DFT results

Crystal, Symmetry, Theory, Result
Mg2TiO4, Pbam, r2SCAN + spin-orbit coupling, energy separation of the spin-split valence bands 0.00 meV; valence-band spin-splitting strength αv 0.00 eV Å; CB spin splitting 0.00 meV; SOC-induced spin-splitting parameter α (conduction band) 0.00 eV Å
Sr₃C₃H₂, "Cmcm, No. 63", r2SCAN + spin-orbit coupling, energy separation of the spin-split valence bands 0.00 meV; valence-band spin-splitting strength αv 0.00 eV Å; CB spin splitting 0.00 meV; SOC-induced spin-splitting parameter α (conduction band) 0.00 eV Å
Na4SrBr6, Cmcm, r2SCAN + spin-orbit coupling, energy separation of the spin-split valence bands 0.00 meV; valence-band spin-splitting strength αv 0.00 eV Å; CB spin splitting 0.00 meV; SOC-induced spin-splitting parameter α (conduction band) 0.00 eV Å
AgAl₂Te₃I, "Cm, No. 8", r2SCAN + spin-orbit coupling, energy separation of the spin-split valence bands 26 meV; valence-band spin-splitting strength αv 0.63 eV Å; CB spin splitting 12 meV; SOC-induced spin-splitting parameter α (conduction band) 0.51 eV Å
Li5NbO5, C2/m, r2SCAN + spin-orbit coupling, energy separation of the spin-split valence bands 0.00 meV; valence-band spin-splitting strength αv 0.00 eV Å; CB spin splitting 0.00 meV; SOC-induced spin-splitting parameter α (conduction band) 0.00 eV Å
Cd(OH)₂, "P3̄m1, No. 164", r2SCAN + spin-orbit coupling, energy separation of the spin-split valence bands 0.00 meV; valence-band spin-splitting strength αv 0.00 eV Å; CB spin splitting 0.00 meV; SOC-induced spin-splitting parameter α (conduction band) 0.00 eV Å
InVO4, I41/amd, r2SCAN + spin-orbit coupling, energy separation of the spin-split valence bands 0.00 meV; valence-band spin-splitting strength αv 0.00 eV Å; CB spin splitting 0.00 meV; SOC-induced spin-splitting parameter α (conduction band) 0.00 eV Å
Ba2NF, I41/amd, r2SCAN + spin-orbit coupling, energy separation of the spin-split valence bands 0.00 meV; valence-band spin-splitting strength αv 0.00 eV Å; CB spin splitting 0.00 meV; SOC-induced spin-splitting parameter α (conduction band) 0.00 eV Å
half-Heusler TaCoSn, -, r2SCAN + spin-orbit coupling, energy separation of the spin-split valence bands 4 meV; valence-band spin-splitting strength αv 0.13 eV Å; CB spin splitting 0.00 meV
C₉H₁₃NO₁₀, "P1̄, No. 2", r2SCAN + spin-orbit coupling, energy separation of the spin-split valence bands 0.00 meV; valence-band spin-splitting strength αv 0.00 eV Å; CB spin splitting 0.00 meV; SOC-induced spin-splitting parameter α (conduction band) 0.00 eV Å
RbAcTa₂O₇, "P4/mmm, No. 123", r2SCAN + spin-orbit coupling, energy separation of the spin-split valence bands 0.00 meV; valence-band spin-splitting strength αv 0.00 eV Å; CB spin splitting 0.00 meV; SOC-induced spin-splitting parameter α (conduction band) 0.00 eV Å
CsRbSnF4, I4mm, r2SCAN + spin-orbit coupling, energy separation of the spin-split valence bands 5 meV; valence-band spin-splitting strength αv 0.12 eV Å; CB spin splitting 0.00 meV; SOC-induced spin-splitting parameter α (conduction band) 0.07 eV Å
CsPbCl₅, "Immm, No. 71", r2SCAN + spin-orbit coupling, energy separation of the spin-split valence bands 0.00 meV; valence-band spin-splitting strength αv 0.00 eV Å; CB spin splitting 0.00 meV; SOC-induced spin-splitting parameter α (conduction band) 0.00 eV Å
La₄O₄S₃, "Amm2, No. 38", r2SCAN + spin-orbit coupling, energy separation of the spin-split valence bands 0.00 meV; CB spin splitting 0.00 meV; SOC-induced spin-splitting parameter α (conduction band) 0.06 eV Å
FrV₂SbO₈, "P3̄, No. 147", r2SCAN + spin-orbit coupling, energy separation of the spin-split valence bands 0.00 meV; valence-band spin-splitting strength αv 0.00 eV Å; CB spin splitting 0.00 meV; SOC-induced spin-splitting parameter α (conduction band) 0.00 eV Å
C₁₁H₉Cl₂NO₂, "P1̄, No. 2", r2SCAN + spin-orbit coupling, energy separation of the spin-split valence bands 0.00 meV; valence-band spin-splitting strength αv 0.00 eV Å; CB spin splitting 0.00 meV; SOC-induced spin-splitting parameter α (conduction band) 0.00 eV Å
Ba2V4Te3O18, C2/c, r2SCAN + spin-orbit coupling, energy separation of the spin-split valence bands 0.00 meV; valence-band spin-splitting strength αv 0.00 eV Å; CB spin splitting 0.00 meV; SOC-induced spin-splitting parameter α (conduction band) 0.00 eV Å
Ba₃In₂O₅Se, "P4/mmm, No. 123", r2SCAN + spin-orbit coupling, energy separation of the spin-split valence bands 0.00 meV; valence-band spin-splitting strength αv 0.00 eV Å; CB spin splitting 0.00 meV; SOC-induced spin-splitting parameter α (conduction band) 0.00 eV Å
Rb₂HfBr₂F₄, "I4/mmm, No. 139", r2SCAN + spin-orbit coupling, energy separation of the spin-split valence bands 0.00 meV; valence-band spin-splitting strength αv 0.00 eV Å; CB spin splitting 0.00 meV; SOC-induced spin-splitting parameter α (conduction band) 0.00 eV Å
Ga(NO₂)(NO₃)₄, "C2, No. 5", r2SCAN + spin-orbit coupling, energy separation of the spin-split valence bands 1 meV; CB spin splitting 0.00 meV
HgHF₃, "P2₁/c, No. 14", r2SCAN + spin-orbit coupling, energy separation of the spin-split valence bands 0.00 meV; valence-band spin-splitting strength αv 0.00 eV Å; CB spin splitting 0.00 meV; SOC-induced spin-splitting parameter α (conduction band) 0.00 eV Å
Tl₃Mg₂SnF₉, "P3̄m1, No. 164", r2SCAN + spin-orbit coupling, energy separation of the spin-split valence bands 0.00 meV; valence-band spin-splitting strength αv 0.00 eV Å; CB spin splitting 0.00 meV; SOC-induced spin-splitting parameter α (conduction band) 0.00 eV Å
GeSCl, Cm, r2SCAN + spin-orbit coupling, energy separation of the spin-split valence bands 11 meV; CB spin splitting 0.00 meV
hungchaoite (MgB₄O₅(OH)₄·7H₂O), -, r2SCAN + spin-orbit coupling, energy separation of the spin-split valence bands 0.00 meV; valence-band spin-splitting strength αv 0.00 eV Å; CB spin splitting 0.00 meV; SOC-induced spin-splitting parameter α (conduction band) 0.00 eV Å